DFT results

formula  system  method  remark  result
bare TiN(100) surface  Cl atom (bonded to Al, and to Ti of the surface; one of 2 alike) of intact adsorbed AlMeCl2, coverage 0.86 per nm²  PBEsol ΔSCF on r2SCAN+rVV10 geometries  not checked against measurements  core-level Cl 2p3/2 binding-energy shift (relative to Cl bonded to Al in gaseous AlMeCl2, after adding the adsorbate-free surface's work function) -3.02 eV
AlN(0001), with three F for every four top Al atoms  Cl atom (in ClH2Si; bonded to Si, and to Al of the surface) of reacted SiH2Cl2 (split into ClH2Si (on Al and F) and Cl (on Al)), coverage 1.00 per nm²  HSE06 ΔSCF on r2SCAN+rVV10 geometries  not checked against measurements; the slab has an unscreened polarization field; other products may be lower  Cl 2p3/2 binding energy shift relative to Cl bonded to Si in gas-phase SiH2Cl2 0.70 eV